Calculated properties

According to r2SCAN+rVV10, the niobium selenide Nb5Se4 (I4/m, #87) has an adhesion energy per unit area on Zn(0001) calculated with r2SCAN+rVV10 of 0.97 J/m², an interface energy with Zn(0001) (r2SCAN+rVV10) of 0.46 J/m² and a r2SCAN+rVV10 wetting ratio with Zn(0001) of 0.818.